Formula & Space group & Functional & Average distance from Ru to its 9 nearest neighbors [Å] \\
\hline
La$_{2}$RuAg & P2$_{1}$/m, #11 & DFT-r2SCAN & 3.026 \\